monoclinic intermetallic Pt2AuCu2Pd3 [C2/m, No. 12] by DFT (LDA) (remark: doubtful: it includes the strain energy of another functional's geometry) => mixing enthalpy with respect to I4/mmm Pt2AuCu5 and I4/mmm Pt2AuPd5 5.247 meV per atom